At the PET-OMAD-S (machine-learned potential) level, ZrTiAg2Si4 (No. 99) (remark: without LO-TO splitting) shows a maximum zone-center phonon frequency (no LO-TO splitting) of 332 cm⁻¹. According to DFT (PBEsol), RbCsO (No. 216) has a calculated VBM–CBM gap of 1.6 eV. At the DFT (r2SCAN) level, Sr3Lu2Ag2O5Se2 (I4/mmm) shows a me* of 0.32 mₑ. At the hybrid DFT (HSE06) level, Ga4AlP3As2 (R3m) (+3% biaxial strain in the (10-10) plane, other dimensions held) shows a calculated VBM–CBM gap of 1.6 eV. According to hybrid DFT (HSE06), Ti2InC MAX phase (-1.5% strain applied along the [0001] axis) (remark: without LO-TO splitting) has a maximum zone-center phonon frequency (no LO-TO splitting) of 653 cm⁻¹. According to HISS+SOC, Y2ZrP3 (Fmmm) has a calculated VBM–CBM gap of 0.0 eV. At the SevenNet-0 (machine-learned potential) level, ZrTaRh2 (No. 123) (remark: doubtful: it relaxed to a cell whose proportions differ from the given one's by over 8%) shows an elastic stiffness constant C11 of 131.4 GPa, an elastic stiffness constant C12 of 156.7 GPa, an elastic stiffness constant C13 of 130.5 GPa, an elastic stiffness constant C33 of 147.6 GPa and an elastic stiffness constant C44 of 18.45 GPa. At the DFT (PBEsol) level, Mo2CoB2 (No. 71) shows an intrinsic resistivity at 300 K of 19 micro-ohm cm.